{"formula": "MgB₂O₄", "sg": "C2/c", "xc": "LDA", "remark": "without LO-TO splitting", "ω_max(Γ) [1/cm]": 1155}
{"formula": "HoPt₄(001)", "sg": "Imma", "xc": "r²SCAN", "work function Φ [eV]": 4.68}